First-principles data

Crystal & System & Theory & Remark & Result \\
\hline
adsorbate-free Ru(0001) & I atom (bonded to 3 Ru of the surface; one of 2 alike) of reacted SiH2I2 (split into Si (on Ru), 2 × H (on Ru) and 2 × I (on Ru)), coverage 0.99 per nm² & r2SCAN ΔSCF on r2SCAN+rVV10 geometries & its lab check passed, but had no case like this; other products may be lower & Fermi-referenced I 3d5/2 XPS binding energy calibrated to a single measured peak 619.89 eV \\
bare (100)-oriented silicon surface with asymmetric dimers in a primitive (2×2) pattern & I atom (bonded to Si; one of 3 alike) of intact adsorbed SiI4, coverage 0.85 per nm² & r2SCAN ΔSCF on r2SCAN+rVV10 geometries & its lab check passed, but had no case like this; at best metastable, as a reacted form is lower; less sure, as electrons probably drifted into a level that the hole pulls down & I 3d5/2 BE (vs. E$_{vac}$ of the adsorbate-free surface, one-point calibration to experiment) 625.31 eV \\
bare α-Al2O3(0001) & I atom (bonded to Hf, and to Al of the surface; one of 3 alike) of intact adsorbed HfI4, coverage 0.73 per nm² & r2SCAN ΔSCF on r2SCAN+rVV10 geometries & its lab check passed, but had no case like this; at best metastable, as a reacted form is lower & I 3d5/2 BE (vs. E$_{vac}$ of the adsorbate-free surface, one-point calibration to experiment) 624.92 eV \\